Calculated properties

r2SCAN meta-GGA run on CoRh14Pt (Amm2, orthorhombic) finished: formation energy = 0.02 eV per atom
HSE06 hybrid DFT run on C12H22Si2 (P21/c, monoclinic) finished: calculated band gap = 5.33 eV
r2SCAN meta-GGA run on La2Au3Al5 (Ibam, orthorhombic) finished: mean Bader charge (La) = 1.52 e, mean Bader charge (Au) = -2.69 e, mean Bader charge (Al) = 1.00 e
r²SCAN+rVV10 run on Fr2KLaI6 (Fm-3m) finished: volume = 52.3 Å³ per atom